{"compound": "Ga6Al2Se5S3", "space_group": "No. 156", "method": "r2SCAN+D3(BJ)", "average electron effective mass [m0]": 0.67}